| Formula | System | Method | Remark | Formation energy of the defect in the 0 charge state [eV] | Formation energy of the defect in the -2 charge state [eV] |
|---|---|---|---|---|---|
| interstitial oxygen in amorphous indium gallium zinc oxide (In:Ga:Zn = 2:1:3) | at a site where it rests at charge 0 as a peroxide ion, with O bonded to In at 2.09 Å, In at 2.19 Å, and O bonded to In at 2.20 Å, Zn at 2.24 Å, Fermi level at the conduction band minimum, against ½O2 | DFT-r2SCAN | a learned potential made the glass; not checked against measurements, and a related check on crystals missed; one site in one model | 0.84 | -0.78 |